Computed values

According to DFT (LDA), a neutral zinc self-interstitial in ZnNi2Se4 (space group I41/amd) (28-atom cell, from the pure elements) (remark: doubtful: it includes the strain energy of another functional's geometry) has an E_form of -0.37 eV.
At the r2SCAN+D3(BJ) level, KNa2GaH6 (space group Fm-3m) shows an average volume per atom of 13.9 Å³/atom.
According to DFT-HSE06, Ta5Nb3Co (space group Imm2) has a D(E) averaged from about 0.4 eV below to about 0.4 eV above EF of 0.745 states/eV per atom and an enthalpy of mixing ΔH_mix from the I4/mmm end members Ta8Co and Nb8Co of 2.992 meV/atom.
According to PET-OMat-S+D3(BJ) (machine-learned potential), an arsenic atom occupying a sulfur lattice site (site 1 of 4) in Bi5SbS4Te5 (space group P3m1) (1 in 12) has a substitutional energy of 0.98 eV.
According to DFT-HSE06, a ruthenium atom occupying a silver lattice site in chalcopyrite AgAlS2 (space group I-42d) (1 in 10) has a lattice parameter a of 5.711 angstrom, a lattice parameter c of 10.43 angstrom, a ⟨d⟩ from the doped site to its 4 NNs of 2.485 angstrom and a relative variation of the volume per atom of -0.632 %.
According to r2SCAN+D4, the (0001) surface of hcp Ca (space group P63/mmc) (9.6 Å film) (remark: doubtful: it includes the strain energy of another functional's geometry) has a surface energy per unit area of 0.52 J m⁻².
According to PET-OMat-S (machine-learned potential), a (11-20)-oriented surface of MgV4AlC2 (space group P-6m2) (5.8 Å film) has a surface energy per unit area of 2.51 J m⁻².
At the DFT-r2SCAN level, Y2Ni4GeAs3 (space group P-4m2) shows a lattice parameter a of 4.059 angstrom and a lattice parameter c of 9.568 angstrom.
At the HISS level, a (11-20)-oriented surface of TaW2MoP4 (space group P-6m2) (6.5 Å film) shows a vacuum work function of 4.59 eV.
At the DFT-r2SCAN level, a neutral missing palladium atom (next to 6 Ni, 2 Pd and 4 Sn) in Pd3Ni3Sn2 (space group Pmmm) (32-atom cell) shows a D(E) averaged from about 0.4 eV below to about 0.4 eV above EF of 0.683 states/eV per atom.
According to DFT-r2SCAN, a neutral interstitial oxygen atom in Mg5AgZn2 (space group Fmmm) (32-atom cell) has a maximum host-atom displacement of 0.277 angstrom.
At the DFT-r2SCAN level, the (101) surface of AmOCl (space group P4/nmm) (13.6 Å film) shows a surface energy per unit area of 0.89 J m⁻².
According to N12, an antimony atom occupying a silicon lattice site in PtGaSi (space group F-43m) (1 in 8) has a substitutional energy of 0.35 eV.
At the mBEEF level, HfZrRuSi2 (space group C2/m) shows a D(E) averaged from about 0.4 eV below to about 0.4 eV above EF of 0.455 states/eV per atom.
According to PET-MAD-S 1.6 (machine-learned potential), Cs2Po5 (space group C2/m) (remark: without LO-TO splitting) has a highest Γ-point phonon frequency of 98 cm-1.
According to DFT-PBEsol, Pd4Au3Sn (space group I4/mmm) has a D(E) averaged from about 0.2 eV below to about 0.2 eV above EF of 0.374 states/eV per atom, a Voigt–Reuss–Hill shear modulus of 43.85 GPa, a VRH-averaged elastic modulus E of 121.6 GPa, a single-crystal elastic constant C11 of 233.4 GPa, a single-crystal elastic constant C12 of 130.3 GPa and a single-crystal elastic constant C13 of 170.8 GPa.
According to PET-OMat-S (machine-learned potential), Ti4Cu2Al3Pt (space group Amm2) has an average volume per atom of 15.0 Å³/atom.
At the DFT-HSE06 level, a neutral Sr vacancy in SrAu2AgZn2 (space group P-3m1) (36-atom cell) (remark: doubtful) shows a D(E) averaged from about 0.4 eV below to about 0.4 eV above EF of 0.331 states/eV per atom.
At the DFT-PBEsol level, a (100)-oriented surface of MnFeSi2 (space group P21) (4.4 Å film) shows a surface energy per unit area of 2.48 J m⁻².
At the DFT-HSE06 level, a thin (100)-oriented layer of PdGa3 (about 8 Å thick) shows a theoretical E_gap of 0.00 eV.
According to DFT-HSE06, the (010) surface of Y6N5F (space group C2/m) (10.3 Å film) has a theoretical E_gap of 0.00 eV.
According to DFT-PBEsol, a molybdenum atom occupying a ruthenium lattice site in CsCl-type RuAl (1 in 16) has a D(E) averaged from about 0.4 eV below to about 0.4 eV above EF of 0.653 states/eV per atom.
According to DFT-HSE06, a neutral Nb-on-Ir antisite in NbIrNi4 (space group F-43m) (24-atom cell) has a D(E) averaged from about 0.4 eV below to about 0.4 eV above EF of 0.679 states/eV per atom.
According to v2-sregTM, a (101)-oriented surface of Mg2Y3Sc (space group P4/mmm) (7.0 Å film) has a D(E) averaged from about 0.2 eV below to about 0.2 eV above EF of 1.582 states/eV per atom.